Q: What does DFT-r2SCAN give for CdLi4Ge2TeSe6 (space group Cc)?
A: The energy above competing phases is 12 meV/atom and the cohesive energy is 3.18 eV/atom.

Q: What does DFT-r2SCAN give for Th4La2Ca3Sb9 (space group Immm)?
A: The energy above competing phases is 3 meV/atom.

Q: What does r²SCAN+rVV10 give for ordered Ga0.5Al0.5Te (space group Cmc21)?
A: The energy above competing phases is 13 meV/atom and the cohesive energy is 3.38 eV/atom.

Q: What does r²SCAN+rVV10 give for Bi8Ni6Sc6Y3CaK3Se3 (space group P3m1)?
A: The energy above competing phases is 55 meV/atom and the states at Fermi level is 0.16 per eV per atom.

Task: estimate the r²SCAN+U result for Sr16Co7PtMo8O48 (space group P-1).
Answer: energy above competing phases 28 meV/atom

Task: estimate the r²SCAN+rVV10 result for CoCdS2 (space group Pna21).
Answer: energy above competing phases 26 meV/atom

Task: estimate the r²SCAN+rVV10 result for ReCu2Cl6 (space group Pnn2).
Answer: energy above competing phases 29 meV/atom

Q: What does r²SCAN+U give for Cr7IrTa8O32 (space group P1)?
A: The energy above competing phases is 33 meV/atom.

Q: What does DFT-r2SCAN give for Cu3Ce2Sr10O6N6 (space group Immm)?
A: The energy above competing phases is 73 meV/atom, the cohesive energy is 4.87 eV/atom and the states at Fermi level is 0.19 per eV per atom.

Task: estimate the DFT-r2SCAN result for Na7EuBe8SiO32As7 (space group I-4).
Answer: energy above competing phases 22 meV/atom

Q: What does LAK give for Ba24Ca24Mg23Si3P46 (space group Cm)?
A: The energy above competing phases is 27 meV/atom.

Task: estimate the DFT-r2SCAN result for ZnTi2N (space group C2/m).
Answer: energy above competing phases 53 meV/atom and states at Fermi level 0.39 per eV per atom

Task: estimate the DFT-r2SCAN result for Ga6Ag7Te13 (space group C2).
Answer: energy above competing phases 16 meV/atom and states at Fermi level 0.27 per eV per atom

Task: estimate the DFT-HSE06 result for Ti15Sr16PoO48 (space group P-1) (remark: with spin-orbit coupling).
Answer: energy above competing phases 23 meV/atom

Task: estimate the DFT-r2SCAN result for Sc2Zr2GeSi2Se (space group Cmcm).
Answer: energy above competing phases 48 meV/atom, cohesive energy 5.55 eV/atom and states at Fermi level 0.46 per eV per atom

Q: What does DFT-r2SCAN give for MgMo2O7 (space group Pa-3)?
A: The energy above competing phases is 18 meV/atom.